{"compound": "Mo(N(CH3)2)4 adsorbed on the Mo(321) surface carrying 13.2 preadsorbed O atoms per nm²", "system": "slab cell with a surface area of 1.67 nm²", "method": "rev-vdW-DF2", "remark": "the layer has a lower arrangement that the search missed", "shortest bond from adsorbate Mo to surface Mo [Å]": 2.63, "shortest bond from adsorbate N to surface Mo [Å]": 2.15, "longest Mo-N bond length within the adsorbate [Å]": 2.21, "longest C-N bond length within the adsorbate [Å]": 1.49}